DFT results

Formula; Case; Method; Remark; C_Q(¹⁷O) [MHz]
amorphous ternary oxide containing indium and gallium in a mole ratio of 1 to 5; "O atom (bonded to 3 Ga; 2.86 Å from the defect) at an O vacancy holding one H (charge +1; as H on metal; the missing O was bonded to 3 Ga; nearest metals Ga at 1.8 Å, Ga at 1.9 Å, Ga at 2.2 Å, Ga at 3.6 Å and Ga at 3.8 Å)"; HSE06 on r²SCAN geometries; "such values missed their lab check; a learned potential made the glass"; 6.07